Simulation summary

a MgNiSn₂(100) slab (space group Cmmm) (9.2 Å thin film) was studied in DFT-LDA (remark: doubtful), where its density of electronic states g(E) within roughly 0.2 eV on either side of the Fermi level equals 0.588 states/eV per atom.
Within r²SCAN, Sc5CoNi4 (space group P4/mmm) is found to have a density of electronic states g(E) within roughly 0.2 eV on either side of the Fermi level of 0.586 states/eV per atom, a spin polarization around the Fermi energy of 0.08 % and a largest single-site spin moment (m_max) of 1.131 Bohr magnetons.
An ultrathin sheet of TaNbAgS₄ (space group P3m1) (1L) was studied in rVV10, where its density of electronic states g(E) within roughly 0.2 eV on either side of the Fermi level equals 0.419 states/eV per atom.
Within DFT-LDA, a Ti₂FeIn(110) slab (space group P4/mmm) (4.1 Å thin film) is found to have a density of electronic states g(E) within roughly 0.2 eV on either side of the Fermi level of 1.054 states/eV per atom.